DFT results

| Crystal | Symmetry | Case | Theory | Result |
|---|---|---|---|---|
| CdInGaSiAs4 | I-4 | - | hybrid DFT (HSE06) | density 5.255 g cm⁻³; ⟨dNN⟩ 2.445 angstrom; a-axis length 5.903 angstrom; unit-cell parameter c 11.33 angstrom; mean separation ⟨d⟩ between indium and its 4 closest neighbors 2.634 angstrom; mean separation ⟨d⟩ between gallium and its 4 closest neighbors 2.467 angstrom |
| RhCo2Ni3Al6 | P4mm | point defect Pd_Rh, sublattice concentration 1/4 | DFT-PBEsol | a-axis length 2.859 angstrom; unit-cell parameter c 17.41 angstrom; mean dopant-site bond length (CN = 14) 2.732 angstrom; atomic volume change ΔΩ/Ω0 0.257 % |